Relaxed structures from a DFT study of interstitial Cr in InAl7N8 (Cm)

They can include metastable forms and reference structures, such as a clean host or a free molecule. Learned potentials proposed many of the starting structures, and made any amorphous part.

A periodic cell (Al28CrIn4N32, charge +4, net moment 2 μB), relaxed in DD-RSH-CAM with forces of up to 0.14 eV/Å left:
65
Lattice="-5.0701 6.3149 5.4776 5.0701 6.3149 -5.4776 -5.1002 6.3149 -5.4806" pbc="T T T"
Al 0.022 11.074 -8.209
N -0.788 9.436 -7.528
N -0.626 12.61 -7.365
Al -2.584 15.798 -7.392
Al -2.519 12.656 -7.338
Al -2.771 9.519 -7.122
Al -0.161 12.494 -5.554
Al -4.909 15.842 -5.622
N 1.888 6.392 -5.504
In 0 9.458 -5.49
N 2.098 9.479 -5.505
In -5.045 12.612 -5.512
N -2.923 12.641 -5.472
N -3.032 15.803 -5.491
Al -0.062 6.362 -5.446
Al -5.165 9.48 -5.396
N -3.223 9.481 -5.365
Al -2.457 14.206 -4.554
N -0.694 7.805 -4.484
Al -2.563 7.89 -4.492
Al 2.537 7.929 -4.54
N -5.763 7.976 -4.473
N -5.762 10.99 -4.471
Al -2.565 11.045 -4.473
N -0.709 11.114 -4.49
N -5.828 17.146 -4.481
N -5.523 14.42 -4.443
N -3.173 4.717 -2.754
Al -0.013 7.879 -2.753
Al 0 11.076 -2.768
N 1.929 4.721 -2.74
Al -0.019 4.77 -2.714
Al -5.084 7.905 -2.744
N -3.178 7.907 -2.683
N 1.895 7.881 -2.743
Al -5.079 11.035 -2.745
N -3.169 11.024 -2.663
N -3.068 14.228 -2.744
Al -4.923 14.122 -2.615
N -5.778 9.471 -2.021
N -0.679 12.625 -1.96
N -0.702 6.332 -1.946
Al -2.471 3.189 -1.831
N -0.549 3.183 -1.797
Al -2.598 6.309 -1.844
Al -2.463 9.449 -1.812
N -0.549 9.483 -1.842
Al -7.558 12.621 -1.848
N -5.645 12.619 -1.816
Al -2.556 12.616 -1.838
N -3.269 6.194 -0.061
In -5.174 9.597 -0.087
In -10.158 12.625 -0.005
N -8.06 12.64 -0.015
N -2.944 9.419 0.127
Al -2.543 4.736 0.928
Al -3.458 7.726 0.86
Al -7.579 11.095 0.942
Al -2.687 11.225 0.89
N -5.485 7.776 0.968
N -5.703 11.21 1.026
Cr -1.61 9.207 1.68
N -3.164 4.778 2.732
N -3.1 7.952 2.706
Al -5.139 7.906 2.834

A periodic cell (Al28CrIn4N32, charge +3, net moment 3 μB), relaxed in DD-RSH-CAM with forces of up to 0.10 eV/Å left:
65
Lattice="-5.0701 6.3149 5.4776 5.0701 6.3149 -5.4776 -5.1002 6.3149 -5.4806" pbc="T T T"
Al -0.167 11.226 -8.071
N -0.631 9.472 -7.522
Al -2.596 9.472 -7.304
Al -2.548 12.688 -7.275
Al -2.634 15.787 -7.255
N -0.631 12.731 -7.228
N -2.971 6.305 -5.465
N 1.951 6.334 -5.462
N -3.132 9.472 -5.467
In 0.024 9.472 -5.485
N 2.119 9.472 -5.462
In -5.067 12.646 -5.487
N -2.971 12.639 -5.465
Al 0.013 6.314 -5.412
Al -5.097 9.472 -5.428
N -2.99 15.787 -5.326
Al -2.534 7.887 -4.557
Al -2.534 11.057 -4.557
Al -2.383 14.135 -4.556
N -0.658 7.781 -4.503
Al 2.555 7.916 -4.504
N -5.742 7.985 -4.476
N -5.742 10.958 -4.476
N -0.658 11.162 -4.503
N -5.715 14.364 -4.427
N -5.715 17.209 -4.427
Cr -4.289 15.787 -3.821
N -3.251 4.655 -2.778
N -3.218 7.873 -2.758
Al -0.031 7.869 -2.757
N -3.218 11.07 -2.758
Al -0.031 11.074 -2.757
N -3.251 14.288 -2.778
Al 0.027 4.755 -2.682
N 1.951 4.77 -2.68
Al -5.121 7.938 -2.739
N 1.881 7.899 -2.696
Al -5.121 11.006 -2.739
Al -5.237 14.033 -2.593
N -0.722 6.313 -1.957
Al -2.612 9.472 -2.005
N -0.722 12.63 -1.957
N -5.79 9.472 -1.938
N -0.699 9.472 -1.948
Al -2.436 3.157 -1.759
N -0.55 3.157 -1.805
Al -2.6 6.321 -1.839
N -5.701 12.527 -1.75
Al -7.618 12.57 -1.798
Al -2.6 12.622 -1.839
Al -0.879 9.472 -0.148
N -3.119 6.295 0.016
In -5.032 9.472 -0.014
N -2.816 9.472 -0.026
In -10.137 12.612 -0.009
Al -5.057 6.314 0.066
Al -7.453 11.123 0.922
Al -2.515 4.713 0.973
N -5.607 7.785 1.04
Al -2.581 7.824 1.003
Al -2.581 11.12 1.003
N -5.607 11.159 1.039
N -3.189 4.729 2.781
Al -5.043 7.873 2.796
N -3.119 7.859 2.798

A periodic cell (Al28CrIn4N32, charge +2, net moment 2 μB), relaxed in DD-RSH-CAM with forces of up to 0.13 eV/Å left:
65
Lattice="-5.0701 6.3149 5.4776 5.0701 6.3149 -5.4776 -5.1002 6.3149 -5.4806" pbc="T T T"
Al -0.063 11.055 -8.244
N -0.722 9.518 -7.451
Al 2.451 9.518 -7.478
Al -2.634 9.519 -7.28
Al -2.562 12.625 -7.305
N -0.646 12.584 -7.261
Al -2.608 15.832 -7.338
N 1.919 6.335 -5.488
N -2.987 6.366 -5.492
In 0.004 9.517 -5.512
N 2.225 9.518 -5.521
N -2.988 12.671 -5.49
N -3.154 15.834 -5.496
Al -0.014 6.354 -5.442
N -2.957 9.517 -5.387
Al -2.418 7.876 -4.574
Al -2.418 11.159 -4.575
Al -2.553 14.252 -4.577
N -0.563 7.822 -4.465
Al 2.463 7.863 -4.502
N -0.563 11.213 -4.465
N -5.761 14.354 -4.504
N -5.762 17.312 -4.504
N -5.794 8.04 -4.449
N -5.793 10.996 -4.449
Cr -4.321 9.518 -3.878
N -3.23 4.793 -2.777
Al -0.045 4.798 -2.773
N -3.239 7.975 -2.78
N -3.239 11.061 -2.781
N -3.23 14.242 -2.777
Al -5.132 14.296 -2.766
N 1.869 4.776 -2.728
Al -5.22 7.767 -2.654
Al -0.003 7.918 -2.708
N 1.913 7.906 -2.703
Al -0.003 11.119 -2.708
Al -5.219 11.27 -2.655
N -5.728 9.518 -2.076
N -0.735 6.354 -1.981
N -0.734 12.682 -1.981
N -0.707 3.203 -1.942
Al -2.616 6.36 -1.867
Al -2.616 12.675 -1.867
Al -2.486 9.518 -1.816
N -0.584 9.518 -1.836
Al -7.632 12.726 -1.828
N -5.716 12.767 -1.783
Al -0.856 3.203 -0.121
In -5.072 9.518 -0.052
In 0.013 0.06 -0.031
In 0.013 6.346 -0.032
Al -5.084 6.366 0.036
N -3.152 6.386 -0.011
N -2.975 9.517 -0.019
Al -0.023 9.518 0.016
Al -2.536 7.962 0.94
Al -7.624 11.101 0.901
Al -2.537 11.073 0.939
Al -2.606 4.859 0.975
N -5.747 7.835 0.956
N -5.748 11.201 0.957
Al -5.115 7.923 2.704
N -3.157 4.815 2.775
N -3.201 7.946 2.751

A periodic cell (Al28CrIn4N32, charge +2, net moment 4 μB), relaxed in DD-RSH-CAM with forces of up to 0.15 eV/Å left:
65
Lattice="-5.0701 6.3149 5.4776 5.0701 6.3149 -5.4776 -5.1002 6.3149 -5.4806" pbc="T T T"
Al -0.061 11.062 -8.25
N -0.71 9.518 -7.466
Al 2.433 9.518 -7.488
Al -2.618 9.518 -7.291
Al -2.563 12.627 -7.303
N -0.649 12.59 -7.266
Al -2.61 15.833 -7.337
N -2.985 6.37 -5.487
In -0.02 9.518 -5.516
N 2.189 9.518 -5.519
N -2.985 12.666 -5.487
Al -5.118 15.833 -5.459
N -3.152 15.833 -5.492
Al -0.01 6.34 -5.448
N -2.878 9.518 -5.394
Al -2.38 7.859 -4.566
Al -2.38 11.177 -4.567
Al -2.555 14.25 -4.578
N -0.534 7.811 -4.464
Al 2.429 7.842 -4.5
N -5.841 8.03 -4.462
N -5.842 11.007 -4.462
N -0.534 11.225 -4.464
N -5.76 14.35 -4.509
N -5.76 17.316 -4.509
Cr -4.248 9.518 -3.929
N -3.23 4.795 -2.779
Al -0.047 4.794 -2.765
N -3.22 7.952 -2.771
N -3.221 11.083 -2.772
N -3.231 14.241 -2.779
Al -5.131 14.288 -2.773
N 1.87 4.776 -2.724
Al -5.229 7.78 -2.661
Al 0 7.914 -2.701
N 1.909 7.906 -2.694
Al 0 11.121 -2.701
Al -5.23 11.256 -2.662
N -5.723 9.518 -2.076
N -0.73 6.351 -1.979
N -0.731 12.684 -1.979
N -0.72 3.203 -1.931
Al -2.612 6.358 -1.861
Al -2.612 12.678 -1.862
Al -2.47 9.518 -1.804
N -0.578 9.518 -1.831
Al -7.633 12.724 -1.825
N -5.719 12.761 -1.789
Al -0.955 3.204 -0.113
In 0.011 0.071 -0.028
In 0.011 6.335 -0.029
Al -5.08 6.381 0.03
N -3.16 6.401 -0.013
In -5.072 9.518 -0.049
N -2.975 9.518 -0.019
N -3.16 12.635 -0.014
Al -2.536 7.968 0.941
Al -7.625 11.101 0.9
Al -2.536 11.069 0.941
Al -2.642 4.879 0.978
N -5.75 7.839 0.961
N -5.75 11.197 0.962
Al -5.117 7.927 2.712
N -3.161 4.816 2.784
N -3.2 7.945 2.753

A periodic cell (Al28CrIn4N32, charge +1, net moment 1 μB), relaxed in DD-RSH-CAM:
65
Lattice="-5.0701 6.3149 5.4776 5.0701 6.3149 -5.4776 -5.1002 6.3149 -5.4806" pbc="T T T"
Al -0.129 11.202 -8.092
N -0.684 9.471 -7.448
Al -2.606 9.471 -7.294
Al -2.554 12.659 -7.28
Al -2.622 15.786 -7.297
N -0.637 12.718 -7.231
In -5.09 6.319 -5.472
N -2.991 6.322 -5.459
In 0.008 9.471 -5.469
In -5.09 12.624 -5.472
N -2.991 12.62 -5.459
N -3.16 15.786 -5.465
Al -0.017 6.289 -5.402
N 1.937 6.305 -5.434
Al -5.106 9.471 -5.421
N -3.148 9.471 -5.444
N 2.109 9.471 -5.439
N -0.666 7.772 -4.483
Al -2.544 7.891 -4.521
Al 2.545 7.895 -4.505
N -5.749 8.002 -4.455
N -5.749 10.941 -4.455
Al -2.544 11.052 -4.521
N -0.666 11.17 -4.483
Al -2.512 14.161 -4.532
N -5.718 14.329 -4.44
N -5.718 17.244 -4.44
Cr -4.269 15.786 -3.63
N -3.189 4.743 -2.68
Al -0.007 4.75 -2.698
N 1.923 4.756 -2.695
Al -5.106 7.94 -2.717
N -3.196 7.905 -2.714
Al -0.023 7.859 -2.749
N 1.885 7.883 -2.706
Al -5.106 11.003 -2.717
N -3.196 11.037 -2.714
Al -0.023 11.083 -2.749
N -3.189 14.2 -2.681
Al -5.199 14.055 -2.614
N -0.709 6.318 -1.947
N -5.803 9.471 -1.937
Al -2.542 9.471 -1.852
N -0.63 9.471 -1.909
N -0.709 12.625 -1.947
Al -2.467 3.156 -1.756
N -0.564 3.156 -1.789
Al -2.595 6.325 -1.814
N -5.707 12.539 -1.753
Al -7.624 12.598 -1.802
Al -2.595 12.618 -1.814
Al -0.166 9.471 -0.137
N -3.133 6.322 0.044
In -5.059 9.471 0.007
N -2.93 9.471 0.008
Al -5.087 6.338 0.075
Al -7.582 11.096 0.946
Al -2.526 4.733 0.973
N -5.718 7.796 1.041
Al -2.52 7.896 0.973
Al -2.52 11.046 0.972
N -5.718 11.146 1.041
N -3.185 4.745 2.772
Al -5.077 7.878 2.78
N -3.147 7.872 2.782

A periodic cell (Al28CrIn4N32, charge +6), relaxed in DD-RSH-CAM with forces of up to 0.25 eV/Å left:
65
Lattice="-5.0701 6.3149 5.4776 5.0701 6.3149 -5.4776 -5.1002 6.3149 -5.4806" pbc="T T T"
Al 0.118 11.135 -8.115
N -0.833 9.47 -7.665
N -0.61 12.623 -7.34
Al -2.518 12.651 -7.328
Al -2.843 9.473 -7.183
Al -4.746 15.788 -5.759
N -2.949 6.297 -5.464
In -5.048 6.361 -5.52
Al -0.108 6.417 -5.516
N 1.84 6.389 -5.505
In -0.002 9.471 -5.45
N 2.08 9.471 -5.5
Al -0.11 12.522 -5.52
In -5.046 12.58 -5.522
N -2.946 12.646 -5.464
N -2.921 15.786 -5.492
Al -5.162 9.472 -5.387
N -3.219 9.472 -5.389
N -0.714 7.811 -4.504
Al -2.573 7.907 -4.487
Al 2.528 7.889 -4.547
N -5.767 7.959 -4.473
N -5.768 10.985 -4.473
Al -2.573 11.036 -4.486
N -0.715 11.131 -4.504
Al -2.444 14.161 -4.519
N -5.626 14.49 -4.514
N -5.636 17.079 -4.513
Cr -6.45 15.779 -3.943
Al -5.064 7.902 -2.758
Al -0.007 7.863 -2.78
Al -5.064 11.041 -2.758
Al -0.006 11.081 -2.781
N -3.111 4.723 -2.743
N 1.883 4.733 -2.675
N -3.17 7.927 -2.665
N 1.895 7.867 -2.746
N -3.169 11.016 -2.665
N -3.108 14.22 -2.742
Al -0.08 4.752 -2.622
Al -4.948 14.12 -2.634
N -5.761 9.471 -2.067
Al -7.621 9.472 -1.986
N -0.713 6.346 -1.943
N -0.534 9.472 -1.867
N -5.679 12.634 -1.86
N -0.712 12.598 -1.943
Al -2.478 3.158 -1.81
N -0.576 3.157 -1.778
Al -2.584 6.352 -1.811
Al -2.447 9.471 -1.807
Al -7.587 12.608 -1.85
Al -2.583 12.591 -1.812
In -5.305 9.475 -0.12
N -3.233 6.238 -0.028
N -2.885 9.469 0.246
Al -2.544 4.741 0.93
N -5.494 7.757 1.006
Al -3.353 7.754 0.964
Al -7.514 11.098 0.959
N -5.503 11.187 1.009
Al -3.335 11.188 0.966
N -3.175 4.763 2.732
N -3.182 7.899 2.8
Al -5.151 7.879 2.858

A periodic cell (Al28CrIn4N32, charge +6), relaxed in DD-RSH-CAM with forces of up to 0.22 eV/Å left:
65
Lattice="-5.0701 6.3149 5.4776 5.0701 6.3149 -5.4776 -5.1002 6.3149 -5.4806" pbc="T T T"
Al 0.03 11.071 -8.232
N -0.793 9.41 -7.589
N -0.63 12.591 -7.378
Al -2.519 12.655 -7.341
Al -2.789 9.545 -7.172
Al -4.867 15.91 -5.669
In -0.003 9.483 -5.559
In -5.023 12.529 -5.555
Al -0.165 12.476 -5.575
N 1.923 6.361 -5.51
N 2.075 9.434 -5.516
N -2.917 12.64 -5.469
N -3.022 15.802 -5.488
Al -5.158 9.462 -5.411
N -3.208 9.477 -5.393
Al -2.452 14.2 -4.562
N -0.697 7.758 -4.463
Al -2.644 7.906 -4.495
Al 2.544 7.901 -4.534
N -5.754 7.965 -4.478
N -5.772 10.961 -4.478
Al -2.573 11.036 -4.478
N -0.713 11.072 -4.498
N -5.576 14.356 -4.463
N -5.839 17.082 -4.473
N -3.169 4.706 -2.762
Al -5.066 11.014 -2.755
Al 0.02 11.066 -2.778
N -3.048 14.214 -2.753
Al -0.021 4.779 -2.721
N 1.9 4.755 -2.722
Al -5.091 7.895 -2.739
N -3.182 7.91 -2.685
Al 0.022 7.878 -2.7
N 1.905 7.884 -2.74
N -3.161 11.008 -2.671
Al -4.873 14.103 -2.576
N -0.719 6.34 -1.96
N -5.766 9.464 -2.013
N -0.654 12.611 -1.974
Al -2.462 3.179 -1.851
Al -7.635 9.483 -1.924
Al -7.538 12.623 -1.858
N -0.544 3.181 -1.807
Al -2.612 6.304 -1.85
Al -2.458 9.443 -1.816
N -0.546 9.479 -1.848
N -5.627 12.609 -1.831
Al -2.53 12.589 -1.847
N -3.282 6.161 -0.073
In -5.174 9.589 -0.082
N -8.054 12.647 -0.019
Al -5.059 12.638 -0.024
N -2.9 9.386 0.174
Al -2.55 4.724 0.928
Al -3.476 7.689 0.851
Al -7.571 11.104 0.944
Al -2.684 11.201 0.934
N -5.477 7.76 0.959
N -5.692 11.236 1.013
Cr -1.54 9.084 1.608
N -3.153 4.78 2.733
N -3.042 7.975 2.661
Al -5.156 7.906 2.822
In -5.061 6.311 5.462

A periodic cell (Al28CrIn4N32, charge +2, net moment 4 μB), relaxed in DD-RSH-CAM with forces of up to 0.11 eV/Å left:
65
Lattice="-5.0701 6.3149 5.4776 5.0701 6.3149 -5.4776 -5.1002 6.3149 -5.4806" pbc="T T T"
Al -0.052 11.083 -8.257
N -0.668 9.518 -7.506
Al 2.409 9.518 -7.507
Al -2.577 9.518 -7.325
Al -2.557 12.626 -7.304
N -0.639 12.614 -7.273
Al -2.646 15.832 -7.287
N -2.985 6.372 -5.491
N -2.736 9.517 -5.457
In -0.058 9.517 -5.53
N 2.183 9.518 -5.528
N -2.986 12.664 -5.491
N -3.189 15.833 -5.458
Al -0.002 6.337 -5.45
Al -2.359 7.866 -4.592
Al -2.358 11.17 -4.594
Al -2.557 14.246 -4.575
N -0.516 7.802 -4.458
Al 2.422 7.86 -4.49
N -0.515 11.233 -4.459
N -5.764 14.336 -4.51
N -5.763 17.33 -4.51
N -5.806 8.083 -4.45
N -5.809 10.954 -4.448
Cr -4.25 9.519 -4.02
N -3.229 4.813 -2.783
Al -0.049 4.8 -2.759
N -3.244 8.001 -2.803
N -3.245 11.033 -2.805
N -3.229 14.223 -2.783
Al -5.122 14.267 -2.78
N 1.873 4.777 -2.734
Al 0.003 7.912 -2.693
N 1.908 7.905 -2.686
Al 0.003 11.124 -2.693
Al -5.255 7.857 -2.624
Al -5.257 11.179 -2.623
N -0.737 6.356 -1.966
N -0.737 12.68 -1.967
N -0.736 3.203 -1.942
Al -2.62 6.371 -1.87
N -5.825 9.518 -1.95
Al -2.62 12.664 -1.871
Al -2.481 9.517 -1.812
N -0.582 9.518 -1.832
Al -7.627 12.725 -1.827
N -5.709 12.737 -1.795
Al -0.986 3.204 -0.14
In 0.011 0.088 -0.017
In 0.011 6.319 -0.016
Al -5.073 6.384 0.027
N -3.149 6.393 -0.015
In -5.073 9.518 0.005
N -2.973 9.518 -0.017
Al -0.036 9.518 0.032
N -3.148 12.643 -0.016
Al -2.533 7.958 0.936
Al -7.627 11.105 0.903
Al -2.533 11.077 0.936
Al -2.648 4.862 0.988
N -5.753 7.825 0.976
N -5.753 11.211 0.977
Al -5.119 7.921 2.718
N -3.197 7.944 2.744
N -3.162 4.816 2.792

A periodic cell (Al28CrIn4N32, charge +1, net moment 3 μB), relaxed in DD-RSH-CAM with forces of up to 0.12 eV/Å left:
65
Lattice="-5.0701 6.3149 5.4776 5.0701 6.3149 -5.4776 -5.1002 6.3149 -5.4806" pbc="T T T"
Al -0.139 11.112 -8.093
N -0.74 9.471 -7.382
Al -2.53 12.668 -7.265
Al -2.625 9.471 -7.249
N -0.613 12.678 -7.233
N 1.932 6.351 -5.45
N 2.113 9.471 -5.461
N -2.964 6.304 -5.447
Al 0.015 6.343 -5.414
Al -5.125 9.472 -5.414
N -3.175 9.471 -5.416
In 0.011 9.471 -5.437
N -2.964 12.639 -5.447
In -5.073 12.68 -5.447
N -2.621 15.786 -5.408
In -5.073 18.892 -5.447
N -0.667 7.779 -4.458
Al -2.541 7.887 -4.526
Al 2.555 7.911 -4.505
N -5.746 7.979 -4.472
N -5.746 10.964 -4.472
Al -2.541 11.056 -4.526
N -0.667 11.163 -4.458
Al -2.335 14.13 -4.532
N -5.847 14.296 -4.379
N -5.847 17.276 -4.379
Cr -4.219 15.786 -4.11
N -3.212 4.699 -2.754
N -3.212 14.244 -2.754
Al -5.104 7.899 -2.739
N -3.214 7.864 -2.737
Al -0.035 7.88 -2.714
N 1.895 7.899 -2.69
Al -5.104 11.043 -2.739
N -3.214 11.079 -2.737
Al -0.035 11.062 -2.714
Al 0.014 4.765 -2.645
N 1.908 4.766 -2.635
Al -5.21 14.146 -2.616
N -5.711 9.471 -1.994
Al -2.643 9.471 -1.962
N -0.719 6.325 -1.919
N -0.744 9.471 -1.931
N -0.719 12.617 -1.919
Al -2.492 3.156 -1.803
N -0.58 3.156 -1.794
Al -2.606 6.303 -1.825
Al -7.619 9.471 -1.796
Al -7.6 12.59 -1.788
N -5.683 12.579 -1.755
Al -2.606 12.639 -1.826
Al -0.878 9.471 -0.087
N -3.138 6.277 0.028
In -5.123 9.471 -0.003
N -2.862 9.471 -0.005
Al -5.055 6.284 0.064
Al -7.405 11.127 0.946
Al -2.516 4.717 0.973
Al -2.631 7.817 1.031
Al -2.631 11.126 1.031
N -5.559 7.743 1.066
N -5.559 11.2 1.066
N -3.175 4.729 2.788
Al -5.056 7.862 2.832
N -3.162 7.861 2.843

A periodic cell (Al28CrIn4N32, charge +1, net moment 5 μB), relaxed in DD-RSH-CAM with forces of up to 0.12 eV/Å left:
65
Lattice="-5.0701 6.3149 5.4776 5.0701 6.3149 -5.4776 -5.1002 6.3149 -5.4806" pbc="T T T"
Al -0.113 11.08 -8.117
N -0.731 9.471 -7.383
Al -2.523 12.665 -7.259
Al -2.62 9.471 -7.248
N -0.607 12.656 -7.249
N 2.118 9.471 -5.452
N -2.959 6.298 -5.44
Al 0.011 6.357 -5.42
N 1.921 6.357 -5.443
Al -5.12 9.471 -5.41
N -3.168 9.471 -5.414
In 0.016 9.471 -5.438
N -2.959 12.644 -5.44
Al 0.011 12.585 -5.42
In -5.071 12.697 -5.439
In -5.071 18.875 -5.439
N -0.67 7.788 -4.452
Al -2.542 7.886 -4.526
Al 2.558 7.909 -4.505
N -5.741 7.971 -4.477
N -5.741 10.971 -4.477
Al -2.542 11.056 -4.526
N -0.67 11.155 -4.452
Al -2.321 14.122 -4.509
N -5.896 14.305 -4.392
N -5.896 17.267 -4.392
Cr -4.167 15.786 -4.306
N -3.186 4.71 -2.726
Al -5.097 7.887 -2.745
N -3.209 7.858 -2.738
Al -0.036 7.885 -2.705
N 1.899 7.897 -2.689
Al -5.097 11.055 -2.745
N -3.209 11.084 -2.738
Al -0.036 11.057 -2.705
N -3.186 14.232 -2.726
Al 0.012 4.77 -2.632
N 1.901 4.768 -2.617
Al -5.183 14.177 -2.639
N -5.687 9.471 -2.018
Al -2.666 9.471 -1.975
N -0.712 6.333 -1.908
N -0.744 9.471 -1.891
N -0.712 12.61 -1.909
Al -2.486 3.156 -1.793
N -0.576 3.156 -1.788
Al -2.598 6.304 -1.81
Al -7.59 9.471 -1.825
Al -7.593 12.592 -1.782
N -5.677 12.602 -1.772
Al -2.598 12.638 -1.81
Al -1.022 9.471 -0.062
N -3.149 6.27 0.034
N -7.601 9.471 0.039
In -5.166 9.471 -0.006
N -2.921 9.471 -0.008
Al -2.512 4.718 0.972
Al -2.683 7.803 1.044
Al -7.391 11.135 0.969
Al -2.683 11.14 1.044
N -5.541 7.729 1.073
N -5.541 11.213 1.073
N -3.171 4.731 2.789
Al -5.058 7.858 2.846
N -3.169 7.859 2.861

A periodic cell (Al28CrIn4N32, charge +2, net moment 4 μB), relaxed in HSE06:
65
Lattice="-5.0701 6.3149 5.4776 5.0701 6.3149 -5.4776 -5.1002 6.3149 -5.4806" pbc="T T T"
Al -0.183 11.17 -8.095
N -0.763 9.518 -7.41
Al -2.651 9.518 -7.283
Al -2.555 12.723 -7.307
N -0.637 12.736 -7.272
N -2.988 6.35 -5.492
Al -0.002 6.382 -5.452
N 1.922 6.39 -5.493
N -3.194 9.518 -5.455
In -0.001 9.518 -5.465
N 2.097 9.518 -5.496
N -2.988 12.686 -5.492
N -2.76 15.832 -5.461
Al -2.56 7.932 -4.575
Al -2.56 11.104 -4.575
Al -2.365 14.183 -4.593
N -0.684 7.824 -4.502
N -5.765 8.018 -4.512
Al 2.534 7.955 -4.543
N -5.765 11.018 -4.512
N -0.684 11.213 -4.502
N -5.796 14.4 -4.445
N -5.799 17.268 -4.444
Cr -4.242 15.835 -4.032
N -3.246 4.714 -2.807
Al -5.123 7.95 -2.779
N -3.229 7.907 -2.782
Al -0.047 7.919 -2.76
Al -5.123 11.086 -2.78
N -3.229 11.129 -2.782
Al -0.047 11.118 -2.76
N -3.245 14.32 -2.804
Al 0.003 4.807 -2.692
N 1.907 4.814 -2.686
N 1.873 7.942 -2.735
Al -5.25 14.181 -2.618
N -0.739 6.364 -1.963
N -5.742 9.518 -2.025
Al -2.659 9.518 -2.028
N -0.73 9.518 -1.952
N -0.738 12.672 -1.962
Al -2.623 6.348 -1.871
Al -7.653 9.518 -1.851
Al -2.622 12.688 -1.87
Al -2.481 3.202 -1.815
N -0.581 3.203 -1.83
Al -7.625 12.628 -1.83
N -5.706 12.615 -1.795
In -5.116 9.517 -0.055
N -2.883 9.518 -0.052
Al -0.965 9.519 -0.147
Al -0.036 3.203 0.032
Al -5.072 6.339 0.026
N -3.147 6.331 -0.016
In 0.013 6.403 -0.015
Al -2.535 4.766 0.935
Al -7.434 11.168 0.883
N -5.588 7.808 1.018
Al -2.644 7.864 0.987
N -5.587 11.227 1.017
Al -2.645 11.172 0.987
N -3.197 4.779 2.742
Al -5.068 7.914 2.786
N -3.163 7.906 2.791
In -5.057 6.318 5.463

A periodic cell (Al28CrIn4N32), relaxed in DD-RSH-CAM with forces of up to 0.11 eV/Å left:
65
Lattice="-5.0701 6.3149 5.4776 5.0701 6.3149 -5.4776 -5.1002 6.3149 -5.4806" pbc="T T T"
Al -0.1 11.197 -8.091
N -0.671 9.471 -7.447
Al -2.592 9.471 -7.289
Al -2.557 12.675 -7.27
Al -2.629 15.786 -7.336
N -0.654 12.721 -7.235
N -3.234 15.786 -5.587
In -5.074 6.303 -5.464
In 0.026 9.471 -5.475
N 2.126 9.471 -5.478
In -5.075 12.64 -5.464
N -2.979 6.293 -5.44
Al -0.032 6.283 -5.406
N 1.934 6.278 -5.42
Al -5.115 9.471 -5.432
N -3.149 9.471 -5.445
N -2.979 12.649 -5.44
N -0.667 7.775 -4.486
Al -2.546 7.879 -4.518
Al 2.545 7.891 -4.535
N -5.747 7.998 -4.464
N -5.747 10.944 -4.464
Al -2.546 11.064 -4.518
N -0.666 11.168 -4.485
Al -2.536 14.243 -4.48
N -5.701 14.342 -4.433
N -5.701 17.23 -4.433
Cr -4.142 15.786 -3.622
Al -0.023 7.867 -2.752
Al -0.023 11.075 -2.751
Al -0.01 4.751 -2.696
N 1.923 4.758 -2.682
Al -5.109 7.934 -2.721
N -3.2 7.92 -2.71
N 1.883 7.88 -2.74
Al -5.109 11.008 -2.721
N -3.199 11.023 -2.71
N -3.247 4.838 -2.617
Al -5.17 14.061 -2.613
N -3.247 14.104 -2.618
Al -2.49 3.157 -1.858
N -0.702 6.327 -1.94
N -5.802 9.471 -1.949
N -0.643 9.471 -1.903
N -0.702 12.615 -1.94
N -0.567 3.157 -1.796
Al -2.597 6.35 -1.798
Al -2.541 9.471 -1.845
N -5.724 12.536 -1.758
Al -7.627 12.583 -1.792
Al -2.597 12.592 -1.798
Al -0.098 9.471 -0.133
In -5.074 9.471 0.006
N -2.941 9.471 0.016
Al -5.102 6.345 0.072
N -3.137 6.349 0.058
Al -2.525 4.737 0.942
N -5.729 7.799 1.046
Al -2.506 7.907 0.987
Al -7.606 11.014 0.998
Al -2.506 11.035 0.987
N -5.729 11.144 1.046
N -3.186 4.748 2.738
Al -5.08 7.877 2.782
N -3.147 7.87 2.795

A periodic cell (Al28CrIn4N32, charge +2, net moment 4 μB), relaxed in DD-RSH-CAM with forces of up to 0.11 eV/Å left:
65
Lattice="-5.0701 6.3149 5.4776 5.0701 6.3149 -5.4776 -5.1002 6.3149 -5.4806" pbc="T T T"
Al -0.187 11.179 -8.101
N -0.755 9.518 -7.427
Al -2.646 9.518 -7.287
Al -2.557 12.725 -7.304
N -0.639 12.737 -7.273
N -2.986 6.349 -5.491
Al -0.003 6.384 -5.45
N 1.921 6.393 -5.493
N -3.189 9.518 -5.458
In -0.003 9.518 -5.473
N 2.097 9.518 -5.495
N -2.985 12.687 -5.491
N -2.736 15.832 -5.457
Al -2.557 7.931 -4.575
Al -2.557 11.105 -4.575
Al -2.359 14.18 -4.592
N -0.683 7.825 -4.501
N -5.764 8.021 -4.51
Al 2.537 7.958 -4.542
N -5.763 11.015 -4.51
N -0.683 11.211 -4.501
N -5.806 14.398 -4.45
N -5.809 17.269 -4.448
Cr -4.25 15.834 -4.02
N -3.245 4.718 -2.805
N -3.229 7.908 -2.783
Al -0.049 7.921 -2.759
Al -5.122 7.952 -2.78
Al -5.122 11.083 -2.78
N -3.229 11.128 -2.783
Al -0.049 11.115 -2.759
N -3.244 14.316 -2.803
Al 0.004 4.809 -2.694
N 1.908 4.816 -2.685
N 1.873 7.944 -2.734
Al -5.255 14.172 -2.624
N -0.737 6.365 -1.967
N -5.739 9.518 -2.028
Al -2.661 9.518 -2.029
N -0.737 12.67 -1.966
Al -2.62 6.349 -1.871
N -0.736 9.518 -1.942
Al -2.62 12.686 -1.87
Al -2.481 3.202 -1.812
N -0.582 3.203 -1.832
Al -7.647 9.518 -1.847
Al -7.627 12.626 -1.827
N -5.709 12.614 -1.796
In -5.128 9.517 -0.052
N -2.887 9.518 -0.05
Al -0.986 9.519 -0.14
Al -0.036 3.203 0.032
Al -5.072 6.337 0.028
N -3.148 6.328 -0.016
In 0.011 6.402 -0.017
Al -2.533 4.762 0.936
Al -7.428 11.17 0.884
N -5.586 7.802 1.019
Al -2.648 7.86 0.988
N -5.585 11.233 1.018
Al -2.648 11.177 0.988
N -3.197 4.777 2.743
Al -5.067 7.912 2.784
N -3.162 7.905 2.792
In -5.059 6.319 5.461
